First-principles data

formula & system & method & remark & result \\
\hline
a free-standing (110) film of 3 cation layers cut from non-polar orthorhombic (Pbcn) HfO2 & indexed on a 4.9 × 5.7 × 5.2 Å cell, bare & HSE06 on r2SCAN+rVV10 geometries & not checked against measurements; the k-mesh can miss a band edge & ionisation energy (mean of both faces) 7.54 eV; electron affinity (mean of both faces) 1.66 eV; calculated band gap (counting any surface states) 5.88 eV \\
Pca2_1 Hf0.5Zr0.5O2 (101) slab in vacuum (8 cation layers) & polar axis c, Hf and Zr in alternate planes, with 3 × (O replaced by NH) on each face per 37 Å² cell & one-shot HSE06 on r2SCAN+rVV10 orbitals and geometries & this method missed its lab check; it may have no barrier to the lower form; sensitive to the arrangement of H; only metastable; the k-mesh can miss a band edge & ionisation energy (from the bulk band edge, polarization's positive face) 5.87 eV; ionisation energy (from the bulk band edge, polarization's negative face) 7.70 eV \\
free-standing ZrO2 slab (parent phase: monoclinic P21/c, orientation: (001), cation layers: 6) & with 1 HCl taken up on each face per 27 Å² cell & r2SCAN+rVV10 & the same calculation in HSE06 missed its lab check; sensitive to the arrangement of H; the k-mesh can miss a band edge & ionisation energy (from the bulk band edge, face with the higher vacuum level) 7.66 eV; ionisation energy (from the bulk band edge, face with the lower vacuum level) 7.62 eV \\